Simulation summary

* the reaction OH* → H* + O* on Al-terminated Al3Ta(110): r2SCAN+rVV10//rev-vdW-DF2 (remark: not checked against measurements) ΔEr (each adsorbed species calculated separately) 0.00 eV
* Al(CH3)3Cl(ads) → Al(CH3)2Cl(ads) + CH3(ads) on mixed-terminated (Al/Ni) NiAl(110): r2SCAN+rVV10//rev-vdW-DF2 (remark: this method puts whole depositions too far uphill) ΔEr (each adsorbed species calculated separately) -0.71 eV
* reaction MoCp2Cl2* → Mo(cyclo[CCHCHCHCH])CpCl2* + H* on Mo(110): RPBE//rev-vdW-DF2 (remark: this method puts whole depositions too far uphill) ΔEr (each adsorbed species calculated separately) -3.12 eV
* bare Cu(111), reaction Ru(EtCp)2 → C14H17Ru* + H* (by C-H scission; Ru(EtCp)2 = bis(ethylcyclopentadienyl)ruthenium) at a full inhibitor layer of hexafluoroacetylacetone (enol) (bound by Hhfac → C5HO2F6* + ½ H2; 2.7 per nm²), less one molecule per cell,, 1.48 nm² cell: rev-vdW-DF2//r2SCAN+rVV10 (remark: not checked against measurements; the inhibitors move aside, over an unknown barrier) reaction energy to the adsorbed products, relative to the separated reactants -0.32 eV